Within HSE06, zinc-blende gallium antimonide (wavelength: 589) is found to have a real part of the complex refractive index at 589 nm from HSE06 bands of 4.48 and a HSE06 birefringence at 589 nm of 0.000.

GdVO4 (I41/a) (wavelength: 589) was studied in HSE06, where its real part of the complex refractive index at 589 nm from HSE06 bands equals 2.19 and its HSE06 birefringence at 589 nm equals 0.108.